First-principles data

Within r²SCAN, the (021) surface of ScGe2 (Cmcm) (ending in Ge over Ge and Sc) is found to have an isotropic part of the surface stress tensor (positive for tension) of 1.5 N/m.